Computed values

## Sb2Si3O9 (space group P63/m)
r2SCAN+rVV10 results
calculated excess of a free layer's least direct gap over its band gap: 0.00 eV
depth of a free layer's highest filled level below the vacuum's: 6.66 eV
step in the vacuum level across a free layer: 0.00 eV
calculated excess of a free layer's band gap over the crystal's: 0.82 eV
net moment of a free layer: 0 μB per nm²

## DyBr2Cl (space group C2/m)
optB86b-vdW results
remark: 4f levels left out
calculated excess of a free layer's least direct gap over its band gap: 0.08 eV
depth of a free layer's highest filled level below the vacuum's: 7.65 eV
step in the vacuum level across a free layer: 0.00 eV
calculated excess of a free layer's band gap over the crystal's: 0.42 eV
exfoliation energy: 13.5 meV/Å²